fluorine-on-oxygen substitutional defect in amorphous indium-gallium-zinc oxide (In:Ga:Zn molar ratio of 5:1:6), E_F = E_CBM, chemical potentials from ½F2 and ½O2, O site with Zn–O bonds of 2.02 and 2.24 Å and In–O bonds of 2.14 and 2.36 Å before substitution / r2SCAN meta-GGA (remark: a learned potential made the glass; not checked against measurements; one site in one model) / formation energy of the defect in the +1 charge state -1.77 eV
amorphous InZnO_x (In/Zn = 1/2), Zn atom (bonded to 4 O; 3.12 Å from the defect) at interstitial H (charge +1; as a hydroxyl; nearest metals Zn at 2.5 Å, In at 2.5 Å, In at 2.7 Å, In at 2.7 Å and In at 2.8 Å) / r2SCAN meta-GGA (remark: such values missed their lab check; a learned potential made the glass) / ⁶⁷Zn quadrupolar coupling constant C_Q 21.4 MHz / asymmetry parameter of the nuclear quadrupole interaction 0.57
parallel bilayer of boron phosphide on WS2 with its upper layer shifted 7/12 of the cell's long diagonal from AbA Ab stacking, sites lettered from the bottom, anions in capitals, strained to a common lattice, AbA Bc is at 1/3 / r2SCAN+rVV10 (remark: not checked against measurements) / energy relative to AbA Bc stacking 33.82 meV per unit cell / vertical separation between the closest atomic planes of neighboring layers 3.624 Å / change in electrostatic potential from the bottom vacuum to the top vacuum 119.1 mV
Ir [Fm-3m], substrate-free layer, 3 nm thick, parallel to the (110) plane, d = 22 ML, current parallel to [001], T = 300 K / PBEsol + non-self-consistent spin-orbit coupling on rescaled r2SCAN geometries (remark: not checked against measurements) / ballistic conductance per unit width G/W 40.8 G₀/nm / ballistic conductance per unit cross-sectional area 1.06 ×10¹⁵ S/m² / Sharvin conductance per unit area relative to the bulk value 0.545 / bulk-normalized conductivity (CRTA, same τ as bulk) 0.304